Calculated properties

When one impact of a neutral 15 eV Ar atom on bare Cu(111) plus 9.1 Cl/nm² (incidence: normal, impact parameters: 0.84 Å (Cl, 1.6 Å above origin) and 0.17 Å (Cu, 0.4 Å below origin), slab temperature: 0 K, depth origin: topmost host atom, positive downward) is calculated with r2SCAN molecular dynamics (remark: the total energy wasn't well conserved; one trajectory, not a mean), the lattice kinetic energy of the slab at time 53.9 fs is 6.24 eV, the lattice kinetic energy of the slab at time 70.5 fs is 6.86 eV, the lattice kinetic energy of the slab at time 102.9 fs is 5.42 eV, the lattice kinetic energy of the slab at time 145.6 fs is 5.01 eV, the lattice kinetic energy of the slab at time 203.7 fs is 6.02 eV and the lattice kinetic energy of the slab at time 257.3 fs is 4.70 eV. We ran r2SCAN+rVV10 on one Ar atom in silicon-rich hydrogenated amorphous silicon nitride (SiN:H) with 13% H (modelled as Si52N56H16) (at one cell's lowest site, centred 2.11 Å from the nearest atom of the undisturbed glass, closest contact Ar to H 2.38 Å) (remark: not checked against measurements; the glass is a bond-switching model) and found that its incorporation energy E_inc (free-gas reference, negative means bound) is 0.32 eV and its ZPE correction to the solution energy is 0.02 eV. We ran r2SCAN+rVV10 with HSE06 band edges on the Fe_Mg defect in MgSe₂Zn (P4̄m2, tetragonal) (alloy with ordered site occupancies, growth conditions best suited to forming the defect, μ_Fe − μ_Fe(elemental) = -0.36 eV, μ_Mg − μ_Mg(elemental) = -2.52 eV) (remark: the defect may not keep this charge in a larger cell; not checked against measurements) and found that its E_form at the VBM (q = +2) is -0.17 eV. We ran r2SCAN+rVV10 on rev-vdW-DF2 geometries on an ordered monolayer of the thiol C18H38S (R-SH → RS* + ½ H2, R = octadecyl) on bare Ti(0001) (5.39 molecules per nm², 2 per cell) (remark: not checked against measurements; r2SCAN+rVV10's magnetism here may be an artefact) and found that its Φ_bare is 4.62 eV. We ran rev-vdW-DF2 on CH3OH adsorbed on Ir(111) precovered with 1.9 (Cp) per nm² (1.61 nm² cell) (remark: this method missed its lab check on clean surfaces; the layer has a lower arrangement that the search missed; the clean surface's cell may differ in width; it binds differently on the clean surface) and found that its change in E_ads with respect to the pristine surface (positive = less strongly bound) is 0.15 eV. When hydrolytic cleavage of the silicon–carbon bond of the low-k organosilicate model compound Si(OH)₃-CH₃ by H₃O⁺ in aqueous acid (with 4 extra water molecules treated explicitly, 1 mol L⁻¹ etchant, via a dissociative pathway) is calculated with ωB97M-V/C-PCM//B3LYP-D4 (remark: this method missed its lab check; the change with temperature is unreliable; a structure keeps a stray imaginary mode; probably too high, as the hydronium must stay beside the bond), the log10(k_Eyring/s⁻¹) per bond at 80 °C with 1 mol/L etchant is -13.0 and the log10(k_Eyring/s⁻¹) per bond at 160 °C with 1 mol/L etchant is -9.8. When the gas-phase dissociative electron attachment e⁻ + Y(NEtMe)2(OH) → Y(NEtMe)(OH) + NEtMe⁻ is calculated with PBE0-D3(BJ)//ωB97X-D3(BJ) (remark: not checked against measurements), the thermochemical threshold E_th(0 K) is 2.83 eV. When an O vacancy near the interface of Al2SiO5 on GaN(0001) (1.1 Å into the amorphous Al2SiO5 from interface 2, the N face, (000-1), of GaN against Al2SiO5) is calculated with TASK (remark: one site in one model; a metastable level in HSE06; a lower structure may be missing; the same calculation in HSE06 missed its lab check), the thermodynamic charge-state transition energy (+2/+1) from the valence band top of GaN is 2.81 eV. When a Ga atom (bonded to 6 O at 1.90 to 2.21 Å) in amorphous indium gallium zinc oxide with an atomic ratio of In:Ga:Zn = 1:4:1 (pristine, quenched model 8) is calculated with r2SCAN with semicore states (remark: such values missed their lab check; a learned potential made the glass), the ⁷¹Ga quadrupole coupling constant (C_Q) is 27.6 MHz. We ran r2SCAN ΔSCF on r2SCAN+rVV10 geometries on a C atom (bonded to 2 C and Co, and to Ge of the surface) of intact adsorbed dicobalt hexacarbonyl tert-butylacetylene on clean Ge(100)-p(2×2) with buckled dimers (adsorbed at a surface density of 0.78 × 10¹⁴ per cm²) (remark: its lab check passed, but had no case like this; partly dissociated, with a bond stretched by over 18%) and found that its E_B(C 1s) (adsorbate-free surface E_vac = 0, calibrated to one experimental line) is 288.65 eV. When the Fᵢ defect in AlAs (aluminum arsenide) (charge -1, defect conc. 1E20 cm-3, w/o free-carrier scattering) is calculated with HSE06 (partly with r2SCAN force constants) + T-matrix and Boltzmann transport (remark: the same calculation in r2SCAN missed its lab check on dopants that give free carriers; the defect's scattering is probably a little low), the lattice thermal conductivity at 300 K with defect scattering from force-constant changes only (defect mass neglected) is 47.1 W/m·K. We ran RPBE//r2SCAN+rVV10 on the reaction O-H* + O-Ti(OtBu)3* → (O)2Ti(OtBu)2* + tBuOH (later ligand exchange; following O-H* + Ti(OtBu)4 → O-Ti(OtBu)3* + tBuOH; the grafted Ti is bonded to one O and one OH of the surface) on hydroxylated anatase TiO₂(001) with 4.7 terminal OH/nm² (surface cell area 1.28 nm²) (remark: not checked against measurements) and found that its ΔE_rxn (separated products) is 0.20 eV, its energy change of reaction to the separated products at the most favorable site identified is -0.56 eV, its surface reaction energy excluding product desorption is 0.19 eV and its E_des (product) is 0.01 eV. When the Va_N-Be_Ga associate in GaN (gallium(III) nitride) (spin state with total moment 0 μB for defect charge +2 and 1 μB for defect charge +1) is calculated with HISS (remark: one charge is never the lowest (negative U); such values missed their lab check), the photoluminescence linewidth at 0 K for recombination of a conduction-band electron with the defect in charge state +2 is 0.42 eV and the 0 K emission peak width (FWHM) for capture of a VBM hole by the +1 charge state is 0.42 eV. When the recoil ejection of H from the surface of H-terminated Si(110) (one H per surface Si) after addition of 2.4 HCl per nm² (T = 0 K, cell area A = 1.25 nm², outward recoil ⊥ surface, outermost H bound to 1 surface Si) is calculated with r2SCAN molecular dynamics (remark: this method missed its lab check on differences between elements' cohesive energies; from the kinematics of one elastic head-on hit from behind, so not a sputtering threshold), the minimum He projectile energy E_min for the threshold recoil is 6.11 eV, the minimum Ne projectile energy E_min for the threshold recoil is 21.7 eV, the minimum Ar projectile energy E_min for the threshold recoil is 40.9 eV, the minimum Kr projectile energy E_min for the threshold recoil is 83.6 eV, the minimum Xe projectile energy E_min for the threshold recoil is 130 eV and the min. e-beam energy for threshold recoil is 1.80 keV. We ran r2SCAN ΔSCF on HSE06+D3(BJ) geometries on an O atom (bonded to 3 Hf at 2.00 to 2.20 Å; 1.1 Å from the defect's centre; 3.4 Å into the amorphous HfO2 from the interface) at an O vacancy (charge +2; 4.2 Å into the amorphous HfO2 from the interface) in a stack of amorphous HfO2 on monolayer WSe2 (remark: atoms' shifts narrowly missed their lab check; one small model of the interface; atoms move off their sites) and found that its O 1s core-level shift (CLS) referenced to the same atom in the defect-free cell is 1.47 eV. When W on In's site in InAl3P4 (P-43m) (an ordered alloy, in the growth that favours it most, with chemical potentials relative to the elements of -0.43 eV for W and -0.35 eV for In) is calculated with r2SCAN with HSE06 band edges (remark: the defect may not keep this charge in a larger cell; not checked against measurements), the E_form at the VBM (q = +3) is 1.65 eV.